Computed values

Mo(CH3)Cl adsorbed on Mo(110) was studied in optB88-vdW//rev-vdW-DF2 (remark: the same calculation in rev-vdW-DF2 missed its lab check), where its E<sub>form</sub> using solid Mo and CH<sub>4</sub>, HCl and H<sub>2</sub> gases as references equals -1.15 eV.
atomic H adsorbed on Ru(0001) precovered with 3.9 CN per nm² (1.02 nm² cell) was studied in RPBE//rev-vdW-DF2 (remark: the same calculation in rev-vdW-DF2 missed its lab check on clean surfaces), where its E<sub>f</sub> [reference species: H<sub>2</sub>(g)] equals -0.32 eV and its shift in adsorption energy vs. the clean surface (positive if weaker) equals 0.15 eV.
N<sub>2</sub> as a molecular interstitial in an amorphous InGaZnO<sub>4</sub> model obtained by cooling at 3 K ps⁻¹ (vs. gas-phase N<sub>2</sub>, Fermi level set to the CB edge, site by a void, relaxed structure for q = 0: N<sub>2</sub> molecule, zero metal coordination on each N) was studied in HISS (remark: a learned potential made the glass; not checked against measurements; without dispersion; one site in one model), where its energy required to form the defect in charge state 0 equals 1.58 eV.